Computed values

ZrTi3NbN5 in R3m, #160, neutral Nb-on-Zr antisite (Nb_Zr), 40-atom cell, from the pure elements by GAM (remark: doubtful: it includes the strain energy of another functional's geometry) => formation energy E_f 0.94 eV